DFT results

With rev-vdW-DF2, we obtain for the band of the O-H stretch of OH bonded to Si (2 modes per cell) at the reacting site before the step O-H* + InMe3 → O-InMe2* + CH4 on α-cristobalite SiO2(101) with 4.9 single silanols per nm² (1.6 nm² cell) an avg. bond length (stretching bonds) of 0.976 Å.

Calculations on the band of the Si-H stretch of SiH2 bonded to Ge and Si (one mode per cell) at the reacting site after the step Si2H6(g) → Si2H5* + H* (at the two atoms of one dimer (bare Si and bare Ge)) on (2×1) reconstruction of clean Si(001) (lateral cell size 2.4 nm²) with DFT-PBEsol (remark: the product may have lower forms) yield an avg. bond length (stretching bonds) of 1.502 Å.

Calculations on the band of the Hf-N stretch of N bonded to two C and Hf (mixed with the rock of CH3 bonded to C; the higher in wavenumber of 2 such; one mode per cell) at the reacting site after the step Ge-H* + Hf(NEtMe)4 → Ge-Hf(NEtMe)3* + HNEtMe on H-passivated Ge(100)-2×1 surface made up of H–Ge–Ge–H dimers (lateral cell size 1.3 nm²) with DFT-PBEsol (remark: the product may have lower forms) yield an avg. bond length (stretching bonds) of 2.009 Å.

Calculations on the band of the O-H stretch of weakly hydrogen-bonded OH bonded to two Al (2 modes per cell) at the reacting site after the step O-H* + O-MoF5* → (O)2MoF4* + HF (earlier: MoF6 binds at O-H and loses F as HF) on hydroxylated α-Al2O3(0001), with 15.3 bridging OH per nm² (1.4 nm² cell) with DFT-PBEsol (remark: the product may have lower forms) yield an avg. bond length (stretching bonds) of 0.973 Å.

Calculations on the band of the symmetric N-H stretch of hydrogen-bonded NH2 bonded to Si (one mode per cell) at the reacting site before the step N-MoF5* + N2H4 → N-MoF4(NHNH2)* + HF (earlier: MoF6 binds at N-H and loses F as HF; one surface proton had also moved) on (0001) surface of β-Si₃N₄ bearing 6.0 NH₂ and 6.0 NH per square nanometer (lateral cell size 1.5 nm²) with rev-vdW-DF2 yield an avg. bond length (stretching bonds) of 1.023 Å.